Simulation summary

phase II anhydrous sodium sulfate was studied in r²SCAN+rVV10, where its theoretical density equals 2.79 g cm⁻³, its formation energy with respect to competing phases equals -142 meV/atom and its cohesive energy per atom equals 4.40 eV per atom. As measured, Na2SO4 (Fddd) has a cohesive energy of 4.26 eV per atom (standard atomization enthalpy). As measured, Na2SO4 (phase not stated) has a density of 2.68 g/cm³ (single crystal, orthorhombic, from aqueous solution). Sr3Ge6O9N4 (space group P3, #143) was studied in r²SCAN, where its theoretical density equals 4.66 g cm⁻³, its formation energy with respect to competing phases equals 43 meV/atom and its cohesive energy per atom equals 5.06 eV per atom. NaNi4H8 (space group I-4m2, #119) was studied in r²SCAN, where its theoretical density equals 4.15 g cm⁻³, its formation energy with respect to competing phases equals 120 meV/atom, its cohesive energy per atom equals 2.93 eV per atom and its DOS at EF equals 0.20 per eV per atom. GaCr4S8 (space group F-43m, #216) was studied in r²SCAN, where its theoretical density equals 3.68 g cm⁻³, its formation energy with respect to competing phases equals 13 meV/atom, its cohesive energy per atom equals 4.06 eV per atom and its DOS at EF equals 0.72 per eV per atom. TlTbCl4 (space group C2/c) was studied in r²SCAN+rVV10, where its theoretical density equals 4.32 g cm⁻³ and its formation energy with respect to competing phases equals 75 meV/atom. Within r²SCAN, Tb4Se5 (space group I4/m, #87) is found to have a theoretical density of 7.24 g cm⁻³, a formation energy with respect to competing phases of 8 meV/atom and a DOS at EF of 0.33 per eV per atom. Within r²SCAN, silicon-III is found to have a theoretical density of 2.54 g cm⁻³, a formation energy with respect to competing phases of 187 meV/atom and a DOS at EF of 0.04 per eV per atom. Experiment gives Si (Ia-3) a density of 2.559 g/cm³ (Si-III (gamma), cubic, metastable, after pressure release). Within r²SCAN+U+rVV10, Ni2Mn3O8 (space group C2/m, #12) is found to have a theoretical density of 5.32 g cm⁻³ and a formation energy with respect to competing phases of 37 meV/atom.